First-principles data

antipolar orthorhombic Pbca Hf0.5Zr0.5O2 with cation fractions of 3.12% barium and 3.12% tungsten, fully relaxed, single Hf15Zr15BaWO64 SQS | HSE06 on r2SCAN+rVV10 geometries (remark: not checked against measurements) | offset of the highest occupied level from that of the polar Pca2_1 phase, aligned at the anions: 0.13 eV | ΔE_CBM vs polar Pca21 phase (anion alignment): -0.06 eV